Calculated properties

[rev-vdW-DF2//r2SCAN+rVV10] rearranged form of hydroxylated tetragonal SrTiO3(001), SrO-ended, with OH that bridge two Sr and lattice OH, after replacing 3.3 OH per nm² by Br, reaction OH(surface) + 1/2 Br2(g) → Br(surface) + 1/2 O2(g) + 1/2 H2(g), 1.21 nm² cell (remark: not checked against measurements): mean energy change of the reaction on going from zero to this coverage = 1.03 eV
[CCSD(T)//ωB97X-D3(BJ)] gaseous GeCl3(O2CH), name: trichloro(formato)germane (remark: not checked against measurements): vertical IP = 11.45 eV, adiabatic ionisation energy = 10.65 eV, VEA = 0.28 eV, adiabatic electron affinity (AEA) = 1.78 eV, vertical detachment energy of the anion = 3.61 eV
[optB86b-vdW on r2SCAN geometries] niobium nitride (NbN) (space group P-6m2), Mn in solid solution, chemical-potential range limited by precipitation of the pure elements or by vacancies forming spontaneously, without other compounds as competing phases (remark: the same calculation in r2SCAN missed its lab check; this route is in doubt): equilibrium activation energy Q for diffusion via N vacancies in the Nb-rich limit, measured from its lowest-energy site = 6.72 eV, Q (V_N mechanism, equilibrium, N-rich, from the most stable site) = 14.74 eV
[rev-vdW-DF2] hydroxylated wurtzite ZnO(0001), with 5.6 bridging OH per nm², ordered monolayer of the aminosilane C16H37NSi (O-H* + R-SiMe2(NMe2) → O-SiMe2R* + HNMe2, R = dodecyl), 2.77 molecules per nm², 1 per cell (remark: this kind of calculation missed its lab check; the polar slab has an unscreened field; such tilts were far too large): polar angle of the tail axis measured from the substrate normal = 56 °